Computed values

crystal & space group & method & result \\
\hline
CuSi2P3 & Imm2 & r²SCAN & copper 3d occupation number per atom 9.7; DOS-weighted average of E − E$_{F}$ over occupied Cu 3d states -3.54 eV; silicon 3p occupation number per atom 2.4; phosphorus 3p occupation number per atom 3.8; DOS-weighted average of E − E$_{F}$ over occupied P 3p states -4.82 eV \\
K$_{2}$PbUO$_{6}$ (potassium lead uranium oxide) & Fm$\bar{3}$m, no. 225 & r²SCAN & uranium 6d occupation number per atom 1.8; centroid of the occupied U 6d PDOS (E$_{VBM}$ = 0) -2.86 eV; uranium 5f occupation number per atom 2.5; centroid of the occupied U 5f PDOS (E$_{VBM}$ = 0) -1.87 eV; oxygen 2p occupation number per atom 4.7; centroid of the occupied O 2p PDOS (E$_{VBM}$ = 0) -1.77 eV \\